Calculated properties

According to r2SCAN, Pd on the Hf site in monoclinic hafnium dioxide (P2_1/c, monoclinic) (charge -2, atom: O with 1 Pd at 1.97 Å and 2 Hf at 1.99 to 2.12 Å, 2.0 Å from the defect) has a net Bader charge on O in the ground state of -1.16 e and a shift in the QTAIM atomic charge of O from its value in the defect-free crystal of 0.13 e.
At the r2SCAN level, Au on the Al site in α-aluminium oxide (R-3c, rhombohedral) (charge -2, atom: O with 3 Al at 1.78 to 1.87 Å, 2.7 Å from the defect) shows a net Bader charge on O in the ground state of -1.64 e and a shift in the QTAIM atomic charge of O from its value in the defect-free crystal of 0.03 e.
At the r2SCAN on r2SCAN+rVV10 geometries level, a surface O atom (bonded to H and Si, and to Hf of the adsorbate; 0.1 Å below the adsorbate-free surface's top heavy atom) beside the adsorbed product of the step La-O-H* + HfCl4 → La-O-HfCl3* + HCl (earlier: LaCp3 binds at O-H and loses Cp as CpH, then H2O replaces the grafted group's Cp with OH, releasing CpH (twice)) on α-cristobalite SiO2(101) with 4.9 single silanols per nm² (coverage 0.61 per nm²) (remark: the product may have lower forms) shows an O Bader charge (ground state) of -1.48 e and a Q_Bader of O (final state, incl. core-hole charge) of -0.97 e.
At the r2SCAN on r2SCAN+rVV10 geometries level, an O atom (in C5H8InO3; bonded to C and In; one of 2 alike) of the adsorbed product of the step O-In(acac)2* + H2O → O-In(OH)(acac)* + Hacac (earlier: In(acac)3 binds at O-H and loses acac as Hacac) on a-InGaZnO4 functionalized with OH at 6.9 groups/nm² (coverage 0.86 per nm²) (remark: one small patch, and a learned potential made the glass; the surface is metastable, as it has a lower form; the product may have lower forms) shows an O Bader charge (ground state) of -1.22 e, a Q_Bader of O (final state, incl. core-hole charge) of -0.73 e, a gain in QTAIM electron population of the adsorbate due to the core hole (exaggerates the charge transfer) of 0.15 and a full span of initial-state O 1s XPS shifts within the set of like atoms (highest − lowest) of 0.10 eV.
According to r2SCAN, Si on Zr's site next to interstitial H in monoclinic ZrO2 (P21/c) (charge -1, atom: O with 3 Zr at 2.08 to 2.13 Å, 2.1 Å from the defect) has a net Bader charge on O in the ground state of -1.29 e and a shift in the QTAIM atomic charge of O from its value in the defect-free crystal of 0.07 e.
At the r2SCAN on r2SCAN+rVV10 geometries level, a surface O atom (bonded to O and 3 Ti; 0.5 Å below the adsorbate-free surface's top heavy atom; one of 2 alike) beside reacted F2 (split into 2 × F (on Ti)) on clean (101)-oriented anatase-type TiO2 surface (coverage 0.86 per nm²) (remark: other products may be lower) shows an O Bader charge (ground state) of -0.60 e and a full span of initial-state O 1s XPS shifts within the set of like atoms (highest − lowest) of 0.25 eV.
At the r2SCAN on r2SCAN+rVV10 geometries level, an O atom (bonded to 2 O, and to Ti of the surface) of intact adsorbed O3 on O/TiN(111) (1 ML in bulk-continuation N sites, 1/3 of the O present as OH) (coverage 1.08 per nm²) (remark: an idealized termination; at best metastable, as a reacted form is lower; a bond of the surface opens) shows an O Bader charge (ground state) of -0.12 e, a Q_Bader of O (final state, incl. core-hole charge) of -0.12 e and a gain in QTAIM electron population of the adsorbate due to the core hole (exaggerates the charge transfer) of 0.93.